Computed values

Task: estimate the ωB97X-D3(BJ) result for gaseous VCl3(OtBu) (name: (tert-butoxo)trichlorovanadium).
Answer: widest angle at vanadium between V–Cl and V–O bonds 116 °